First-principles data

At the PBE0 level, KInS2 (C2/c) shows a calculated VBM–CBM gap of 3.90 eV.
According to RPBE, orthorhombic Sr2(VO)3(SeO3)5 (Pnma) (remark: it relaxed far from the starting structure; in its own antiferromagnetic order) has a magnetization M of 0.00 μ_B/atom.